{"compound": "Ga3N2As", "space_group": "P3m1", "system": "+2% biaxial strain in the (10-10) plane", "method": "PET-MAD-S 1.6 (machine-learned potential)", "lowest optical phonon at the zone centre (negative if imaginary) [cm⁻¹]": 41.80}
{"compound": "orthorhombic AuIrMoV", "space_group": "Pmmm", "method": "DFT-HSE06", "lowest optical phonon at the zone centre (negative if imaginary) [cm⁻¹]": 67.73}
{"compound": "tetragonal CaCsAs", "space_group": "P4/nmm", "method": "DFT-PBEsol", "lowest optical phonon at the zone centre (negative if imaginary) [cm⁻¹]": 45.16, "mean electronic relative permittivity": 6.289, "long-wavelength refractive index (mean over directions)": 2.508}
{"compound": "TaVMoRu", "space_group": "P4mm", "system": "+0.5% biaxial strain in the (100) plane", "method": "DFT-r2SCAN", "lowest optical phonon at the zone centre (negative if imaginary) [cm⁻¹]": 125.9}
{"compound": "AlB2-type CrB2", "system": "(11-20) in-plane biaxial strain of +2.25%", "method": "DFT-HSE06", "lowest optical phonon at the zone centre (negative if imaginary) [cm⁻¹]": 393.7}
{"compound": "Y2AsTe", "space_group": "R-3m", "system": "on the lattice of Sc2AsTe", "method": "DFT-PBEsol", "lowest optical phonon at the zone centre (negative if imaginary) [cm⁻¹]": 166.0}
{"compound": "trigonal V2NbTaC2", "space_group": "P3m1", "method": "MACE-MPA-0 (machine-learned potential)", "lowest optical phonon at the zone centre (negative if imaginary) [cm⁻¹]": 60.00}
{"compound": "orthorhombic Si2CSn", "space_group": "Fmm2", "system": "+3% biaxial strain parallel to (010), zero out-of-plane strain", "method": "DFT-r2SCAN", "lowest optical phonon at the zone centre (negative if imaginary) [cm⁻¹]": 145.6}
{"compound": "RbBe2F5", "space_group": "C2", "system": "+6.75% shear strain between [001] and [010]", "method": "DFT-PBEsol", "lowest optical phonon at the zone centre (negative if imaginary) [cm⁻¹]": 39.25, "mean electronic relative permittivity": 1.883, "long-wavelength refractive index (mean over directions)": 1.372, "expt.": "unstrained RbBe2F5 (phase not stated): refractive index 1.332 (mean index)"}
{"compound": "GeSi6C7", "space_group": "I-4m2", "method": "GFN1-xTB (tight binding)", "lowest optical phonon at the zone centre (negative if imaginary) [cm⁻¹]": 130.6}
{"compound": "hexagonal SnTaSe2", "space_group": "P-6m2", "method": "HISS", "lowest optical phonon at the zone centre (negative if imaginary) [cm⁻¹]": 34.51}
{"compound": "tetragonal MoTiSi", "space_group": "P4/nmm", "method": "PET-OMat-S (machine-learned potential)", "lowest optical phonon at the zone centre (negative if imaginary) [cm⁻¹]": 139.3}
{"compound": "cubic GaAgLaCa", "space_group": "F-43m", "method": "DFT-PBEsol", "lowest optical phonon at the zone centre (negative if imaginary) [cm⁻¹]": 73.99}
{"compound": "RbMgTlF4", "space_group": "I4mm", "system": "-1.2% biaxial strain in the (001) plane", "method": "DFT-PBEsol", "lowest optical phonon at the zone centre (negative if imaginary) [cm⁻¹]": 52.38, "mean electronic relative permittivity": 2.811, "long-wavelength refractive index (mean over directions)": 1.677, "birefringence (extraordinary less ordinary index)": -0.066}
{"compound": "cubic AuSrBaSb", "space_group": "F-43m", "method": "DFT-r2SCAN", "lowest optical phonon at the zone centre (negative if imaginary) [cm⁻¹]": 42.24}
{"compound": "MgCu2Se2", "space_group": "P-3m1", "method": "DFT-PBEsol", "lowest optical phonon at the zone centre (negative if imaginary) [cm⁻¹]": 88.12}